At the r2SCAN+rVV10 level, TlBO$_{3}$ [Cmcm] shows a net spin moment of 0.00 Bohr magnetons per atom.
At the r2SCAN+D4 level, WO$_{2}$Br$_{2}$ [Pmc2$_{1}$] shows a net spin moment of 0.00 Bohr magnetons per atom.
At the r2SCAN meta-GGA level, Pb$_{5}$Pt$_{3}$Cs$_{2}$ [P6/mmm] shows a net spin moment of 0.00 Bohr magnetons per atom.
At the r2SCAN+rVV10 level, KSnCl3 [Cmc21] shows a net spin moment of 0.00 Bohr magnetons per atom.
At the r2SCAN meta-GGA level, V$_{2}$PtZnO$_{8}$ [C2/m] shows a net spin moment of 0.00 Bohr magnetons per atom.
At the r2SCAN+rVV10 level, MgHo$_{2}$Se$_{4}$ spinel (remark: 4f moments left out) shows a net spin moment of 0.00 Bohr magnetons per atom.
According to r2SCAN+rVV10, AuPt [R$\bar{3}$m] has a net spin moment of 0.00 Bohr magnetons per atom.
According to r2SCAN meta-GGA, Pd$_{6}$Ge$_{2}$P [P$\bar{6}$2m] has a net spin moment of 0.00 Bohr magnetons per atom.
At the r2SCAN meta-GGA level, Tm6Cu16Al7 [Fm-3m] (remark: 4f moments left out) shows a net spin moment of 0.00 Bohr magnetons per atom.
At the r2SCAN meta-GGA level, Y2Ru2Al [I4/mmm] shows a net spin moment of 0.00 Bohr magnetons per atom.
According to r2SCAN meta-GGA, ThGeP$_{2}$O$_{8}$ [P$\bar{1}$] has a net spin moment of 0.00 Bohr magnetons per atom.
At the r2SCAN meta-GGA level, Ir$_{2}$BaB$_{2}$H [I4mm] shows a net spin moment of 0.00 Bohr magnetons per atom.
According to r2SCAN+rVV10, CuBiTe$_{2}$ [P3m1] has a net spin moment of 0.00 Bohr magnetons per atom.
According to r2SCAN meta-GGA, YBiV2O8 [I-4m2] has a net spin moment of 0.00 Bohr magnetons per atom.
According to r2SCAN meta-GGA, AlIr$_{2}$La$_{2}$ [Cmce] has a net spin moment of 0.00 Bohr magnetons per atom.
At the r2SCAN meta-GGA level, AlBe$_{2}$CN [P6$_{3}$/mmc] shows a net spin moment of 0.00 Bohr magnetons per atom.
At the r2SCAN meta-GGA level, Zn$_{2}$SrSi$_{2}$O$_{7}$ [Cmcm] shows a net spin moment of 0.00 Bohr magnetons per atom.
According to GGA-PBE, CsCl-type IrHf has a net spin moment of 0.00 Bohr magnetons per atom.
According to r2SCAN meta-GGA, NbSiSb [Pnma] has a net spin moment of 0.00 Bohr magnetons per atom.
According to r2SCAN meta-GGA, PaO(PO4) [C2/c] has a net spin moment of 0.00 Bohr magnetons per atom.
According to r2SCAN meta-GGA, CaLiH$_{3}$ [P4/mbm] has a net spin moment of 0.00 Bohr magnetons per atom.
According to r2SCAN meta-GGA, Mg$_{4}$La$_{3}$Ge$_{4}$ [Immm] has a net spin moment of 0.06 Bohr magnetons per atom.
According to GGA-PBE, Y$_{2}$CsTe$_{3}$ [P$\bar{3}$m1] has a net spin moment of 0.00 Bohr magnetons per atom.
At the GGA-PBE level, InBa$_{3}$N [Pm$\bar{3}$m] shows a net spin moment of 0.00 Bohr magnetons per atom.